Calculations on ordered Sn0.5Ge0.5Bi2Te4 (C2/m) (under biaxial strain of -2.25% in the (001) plane, other dimensions fixed) with DFT-PBE yield a mean nearest-neighbour distance of 3.030 Å, a smallest first-neighbour distance of tellurium of 2.962 Å and a longest Te–X distance (X = first-shell neighbor) of 3.350 Å.
Calculations on Ti3CN2 (P-3m1) (cell parameters taken from Hf3CN2) with DFT-PBE yield a mean nearest-neighbour distance of 2.258 Å and an average distance from the Ti site to its 6 nearest neighbors of 2.289 Å.
With DFT-PBE, we obtain for CuPt-ordered Ga2AsSb (R3m) a mean nearest-neighbour distance of 2.543 Å, an a-axis lattice constant of 4.236 Å, a lattice parameter c of 20.76 Å and an average distance from the Ga site to its 4 nearest neighbors of 2.595 Å.
With DFT-PBEsol, we obtain for ordered Hf0.5Ti0.5O2 (Pc) (cell parameters taken from HfZrO4) a mean nearest-neighbour distance of 1.920 Å and an average distance from the Ti site to its 7 nearest neighbors of 2.163 Å.